Within DFT-r2SCAN, an O atom (bonded to 3 Ga; 3.49 Å from the defect) at interstitial H (charge -1; as a hydroxyl; nearest metals Ga at 2.2 Å, Ga at 2.7 Å, Ga at 3.0 Å, Ga at 3.2 Å and Ga at 3.3 Å) in amorphous Ga2O3 (remark: such values missed their lab check; a learned potential made the glass; metals trap two of the electrons, and in HSE06 such forms are almost never as stable as charge +1; includes a lasting rearrangement of the glass) is found to have a ¹⁷O NMR quadrupolar coupling parameter C_Q of 6.79 MHz and a quadrupole asymmetry parameter η of 0.33.

An O atom (bonded to 1 Ga and 2 Zn at 1.82 to 1.98 Å) in amorphous InGaZnO4 (defect-free, quenched sample 1) was studied in HSE06 on r²SCAN geometries (remark: such values missed their lab check; a learned potential made the glass), where its ¹⁷O NMR quadrupolar coupling parameter C_Q equals 4.94 MHz.

An O atom (bonded to 3 In; 2.10 Å from the defect) at an O vacancy (charge +2; the missing O was bonded to 3 In; nearest metals In at 2.2 Å, In at 2.4 Å, In at 2.6 Å, In at 3.2 Å and In at 3.6 Å) in amorphous In2O3 was studied in HSE06 on r²SCAN geometries (remark: such values missed their lab check; a learned potential made the glass), where its ¹⁷O NMR quadrupolar coupling parameter C_Q equals -4.45 MHz.

Within DFT-r2SCAN, an O atom (bonded to 1 In, 1 Ga and 1 Zn; 2.48 Å from the defect) at an O vacancy holding one H (charge -1; as H on metal; the missing O was bonded to 3 Ga; nearest metals Ga at 1.5 Å, Ga at 1.6 Å, Ga at 2.1 Å, Ga at 2.7 Å and Ga at 3.4 Å) in amorphous In-Ga-Zn-O (In:Ga:Zn = 1:4:1) (remark: such values missed their lab check; a learned potential made the glass; metals trap two of the electrons, and in HSE06 such forms are almost never as stable as charge +1) is found to have a ¹⁷O NMR quadrupolar coupling parameter C_Q of 4.90 MHz and a quadrupole asymmetry parameter η of 0.42.

An O atom (bonded to 1 In, 1 Ga and 1 Zn; 2.86 Å from the defect) at an O vacancy (charge 0; the missing O was bonded to 2 Ga and 1 Zn; nearest metals Ga at 1.4 Å, Ga at 1.5 Å, Zn at 2.1 Å, Ga at 2.8 Å and Ga at 3.7 Å) in amorphous In-Ga-Zn oxide (In:Ga:Zn = 2:1:1) was studied in HSE06 on r²SCAN geometries (remark: such values missed their lab check; a learned potential made the glass), where its ¹⁷O NMR quadrupolar coupling parameter C_Q equals 4.43 MHz.

An O atom (bonded to 4 Zn; 2.65 Å from the defect) at an O vacancy holding one H (charge +1; as H on metal; the missing O was bonded to 2 Ga and 2 Zn; nearest metals Ga at 1.8 Å, Ga at 2.3 Å, Zn at 2.3 Å, Zn at 2.5 Å and Zn at 3.2 Å) in amorphous In-Ga-Zn-O (In:Ga:Zn = 1:3:6) was studied in LAK on r²SCAN geometries (remark: such values missed their lab check; a learned potential made the glass), where its ¹⁷O NMR quadrupolar coupling parameter C_Q equals -2.39 MHz.

Within DFT-r2SCAN, an O atom (bonded to 2 In and 3 Zn at 2.00 to 2.39 Å) in amorphous In-Zn oxide (In:Zn = 1:3) (defect-free, quenched sample 2) (remark: such values missed their lab check; a learned potential made the glass) is found to have a ¹⁷O NMR quadrupolar coupling parameter C_Q of -2.44 MHz and a quadrupole asymmetry parameter η of 0.81.

An O atom (bonded to 2 In and 1 Ga at 1.92 to 2.17 Å) in amorphous In-Ga-Zn-O (In:Ga:Zn = 2:2:1) (defect-free quenched configuration #6) was studied in LAK on r²SCAN geometries (remark: such values missed their lab check; a learned potential made the glass), where its ¹⁷O NMR quadrupolar coupling parameter C_Q equals 4.61 MHz.

An O atom (bonded to 1 In and 2 Ga at 1.82 to 2.21 Å) in amorphous indium gallium oxide with an atomic In:Ga ratio of 1:1 (defect-free quenched configuration #2) was studied in DFT-r2SCAN (remark: such values missed their lab check; a learned potential made the glass), where its ¹⁷O NMR quadrupolar coupling parameter C_Q equals 4.44 MHz and its quadrupole asymmetry parameter η equals 0.69.

An O atom (bonded to 4 Zn; 2.59 Å from the defect) at interstitial H (charge -1; as H on metal; nearest metals Zn at 1.7 Å, Zn at 1.9 Å, Zn at 2.3 Å, Zn at 2.6 Å and Zn at 3.1 Å) in amorphous indium zinc oxide with an atomic In:Zn ratio of 1:5 was studied in LAK on r²SCAN geometries (remark: such values missed their lab check; a learned potential made the glass; usually not the lowest form at this charge), where its ¹⁷O NMR quadrupolar coupling parameter C_Q equals -1.11 MHz.

An O atom (bonded to 3 In and 1 Ga; 2.75 Å from the defect) at an O vacancy (charge 0; the missing O was bonded to 2 In and 1 Ga; nearest metals Ga at 1.6 Å, In at 2.2 Å, In at 2.6 Å, Ga at 3.0 Å and In at 3.6 Å) in amorphous In-Ga oxide (In:Ga = 3:1) was studied in HSE06 on r²SCAN geometries (remark: such values missed their lab check; a learned potential made the glass; the sign means little, as η is near 1), where its ¹⁷O NMR quadrupolar coupling parameter C_Q equals -2.57 MHz.

An O atom (bonded to 1 In and 2 Zn; to 2 In and 2 Zn without the defect; 2.57 Å from the defect) at an O vacancy (charge 0; the missing O was bonded to 3 In and 1 Zn; nearest metals Zn at 1.5 Å, In at 2.0 Å, In at 2.4 Å, In at 2.7 Å and In at 3.4 Å) in amorphous In-Ga-Zn-O (In:Ga:Zn = 3:1:2) was studied in LAK on r²SCAN geometries (remark: such values missed their lab check; a learned potential made the glass; includes a lasting rearrangement of the glass), where its ¹⁷O NMR quadrupolar coupling parameter C_Q equals -3.54 MHz.

An O atom (neighbours Ga at 1.81 Å (which has 4 O), In at 2.18 Å (6 O), In at 2.20 Å (5 O); 2.52 Å from the defect) at an O vacancy (charge +2; the missing O was bonded to 3 In and 1 Ga; nearest metals In at 2.2 Å, Ga at 2.2 Å, In at 2.4 Å, In at 2.7 Å and Zn at 3.0 Å) in amorphous In-Ga-Zn-O (In:Ga:Zn = 4:1:1) was studied in DFT-r2SCAN (remark: such values missed their lab check; a learned potential made the glass; includes a lasting rearrangement of the glass), where its ¹⁷O NMR quadrupolar coupling parameter C_Q equals 5.93 MHz and its quadrupole asymmetry parameter η equals 0.30.

Within HSE06 on r²SCAN geometries, an O atom (bonded to 2 In and 1 Zn; to 2 In and 2 Zn without the defect; 1.64 Å from the defect) at interstitial H (charge -1; as a hydroxyl; nearest metals In at 2.6 Å, In at 2.8 Å, Zn at 2.8 Å, In at 2.9 Å and Zn at 3.0 Å) in amorphous In-Ga-Zn-O (In:Ga:Zn = 4:2:3) (remark: such values missed their lab check; a learned potential made the glass; it may ionize in a larger cell; metals trap two of the electrons, and in HSE06 such forms are almost never as stable as charge +1) is found to have a ¹⁷O NMR quadrupolar coupling parameter C_Q of -3.53 MHz.

An O atom (bonded to 2 Ga and 1 Zn at 1.82 to 1.98 Å) in amorphous In-Ga-Zn-O (In:Ga:Zn = 2:1:3) (defect-free quenched configuration #2) was studied in r²SCAN with semicore states (remark: such values missed their lab check; a learned potential made the glass), where its ¹⁷O NMR quadrupolar coupling parameter C_Q equals 4.41 MHz.

An O atom (bonded to 2 In and 1 Ga at 1.80 to 2.09 Å) in amorphous indium gallium oxide with an atomic In:Ga ratio of 1:2 (defect-free quenched configuration #2) was studied in DFT-r2SCAN (remark: such values missed their lab check; a learned potential made the glass; the sign means little, as η is near 1), where its ¹⁷O NMR quadrupolar coupling parameter C_Q equals -4.53 MHz and its quadrupole asymmetry parameter η equals 0.93.

An O atom (bonded to 2 Ga and 1 Zn; to 2 Ga and 2 Zn without the defect; 2.49 Å from the defect) at interstitial H (charge +1; as a hydroxyl; nearest metals Zn at 2.2 Å, Zn at 2.4 Å, Zn at 2.5 Å, Ga at 2.7 Å and Zn at 2.9 Å) in amorphous Ga-Zn oxide (Ga:Zn = 2:1) was studied in HSE06 on r²SCAN geometries (remark: such values missed their lab check; a learned potential made the glass), where its ¹⁷O NMR quadrupolar coupling parameter C_Q equals -4.02 MHz.

An O atom (bonded to 3 Ga; 2.96 Å from the defect) at an O vacancy holding two H (charge +2; as one H on metal and a hydroxyl; the missing O was bonded to 3 Ga; nearest metals Ga at 1.8 Å, Ga at 1.9 Å, Ga at 2.2 Å, Ga at 3.4 Å and Ga at 3.7 Å) in amorphous Ga-Zn oxide (Ga:Zn = 5:1) was studied in HSE06 on r²SCAN geometries (remark: such values missed their lab check; a learned potential made the glass), where its ¹⁷O NMR quadrupolar coupling parameter C_Q equals 4.31 MHz.

An O atom (bonded to 3 In and 1 Zn; 3.22 Å from the defect) at an O vacancy (charge +2; the missing O was bonded to 1 In and 2 Ga; nearest metals Ga at 2.6 Å, In at 2.7 Å, Ga at 2.8 Å, Zn at 3.3 Å and Ga at 3.3 Å) in amorphous In-Ga-Zn oxide (In:Ga:Zn = 2:1:2) was studied in HSE06 on r²SCAN geometries (remark: such values missed their lab check; a learned potential made the glass), where its ¹⁷O NMR quadrupolar coupling parameter C_Q equals 3.33 MHz.

Within LAK on r²SCAN geometries, an O atom (bonded to 4 In; 3.18 Å from the defect) at an O vacancy (charge 0; the missing O was bonded to 3 In; nearest metals In at 1.7 Å, In at 1.8 Å, In at 2.2 Å, In at 3.2 Å and Ga at 3.6 Å) in amorphous In-Ga-Zn-O (In:Ga:Zn = 3:1:1) (remark: such values missed their lab check; a learned potential made the glass) is found to have a ¹⁷O NMR quadrupolar coupling parameter C_Q of 1.65 MHz.

Within LAK on r²SCAN geometries, an O atom (bonded to 3 In; 3.66 Å from the defect) at an O vacancy (charge 0; the missing O was bonded to 3 In; nearest metals In at 1.3 Å, In at 1.9 Å, In at 2.5 Å, In at 3.6 Å and In at 3.6 Å) in amorphous In-Ga-Zn-O (In:Ga:Zn = 10:1:1) (remark: such values missed their lab check; a learned potential made the glass; includes a lasting rearrangement of the glass) is found to have a ¹⁷O NMR quadrupolar coupling parameter C_Q of 4.01 MHz.

Within HSE06 on r²SCAN geometries, an O atom (bonded to 2 Ga and 1 Zn at 1.85 to 1.98 Å) (the higher in coupling of 2 such) in amorphous In-Ga-Zn-O (In:Ga:Zn = 1:3:2) (defect-free quenched configuration #1) (remark: such values missed their lab check; a learned potential made the glass) is found to have a ¹⁷O NMR quadrupolar coupling parameter C_Q of 5.13 MHz.

An O atom (bonded to 2 In and 1 Ga; 3.89 Å from the defect) at interstitial H (charge -1; as a hydroxyl; nearest metals Zn at 2.3 Å, Zn at 2.4 Å, Ga at 2.5 Å, In at 2.7 Å and In at 3.0 Å) in amorphous In-Ga-Zn-O (In:Ga:Zn = 1:2:1) was studied in DFT-r2SCAN (remark: such values missed their lab check; a learned potential made the glass; metals trap two of the electrons, and in HSE06 such forms are almost never as stable as charge +1), where its ¹⁷O NMR quadrupolar coupling parameter C_Q equals 3.93 MHz and its quadrupole asymmetry parameter η equals 0.41.

An O atom (bonded to 2 In and 1 Zn at 1.96 to 2.12 Å) in amorphous In-Ga-Zn oxide (In:Ga:Zn = 5:1:6) (defect-free, quenched sample 3) was studied in HSE06 on r²SCAN geometries (remark: such values missed their lab check; a learned potential made the glass), where its ¹⁷O NMR quadrupolar coupling parameter C_Q equals 5.72 MHz.

Within HSE06 on r²SCAN geometries, an O atom (bonded to 2 Ga and 1 Zn; 2.60 Å from the defect) at interstitial H (charge -1; as H on metal; nearest metals Zn at 1.7 Å, Zn at 1.8 Å, Ga at 2.2 Å, Zn at 2.9 Å and Zn at 3.1 Å) in amorphous In-Ga-Zn oxide (In:Ga:Zn = 1:1:2) (remark: such values missed their lab check; a learned potential made the glass; usually not the lowest form at this charge; includes a lasting rearrangement of the glass) is found to have a ¹⁷O NMR quadrupolar coupling parameter C_Q of 5.72 MHz.

Within r²SCAN with semicore states, an O atom (bonded to 4 In and 1 Zn at 2.00 to 2.62 Å) in amorphous In-Zn oxide (In:Zn = 1:1) (defect-free, quenched sample 3) (remark: such values missed their lab check; a learned potential made the glass) is found to have a ¹⁷O NMR quadrupolar coupling parameter C_Q of 3.38 MHz.

Within r²SCAN with semicore states, an O atom (bonded to 2 In and 1 Ga at 1.91 to 2.09 Å) in amorphous In-Ga oxide (In:Ga = 1:5) (defect-free, quenched sample 2) (remark: such values missed their lab check; a learned potential made the glass) is found to have a ¹⁷O NMR quadrupolar coupling parameter C_Q of 5.41 MHz.

An O atom (bonded to 3 In and 1 Zn; 2.50 Å from the defect) at an O vacancy holding two H (charge 0; as two H on metals; the missing O was bonded to 3 In and 1 Ga; nearest metals Ga at 1.9 Å, In at 2.3 Å, In at 2.3 Å, In at 2.4 Å and In at 3.5 Å) in amorphous In-Ga-Zn oxide (In:Ga:Zn = 5:1:3) was studied in HSE06 on r²SCAN geometries (remark: such values missed their lab check; a learned potential made the glass), where its ¹⁷O NMR quadrupolar coupling parameter C_Q equals 4.20 MHz.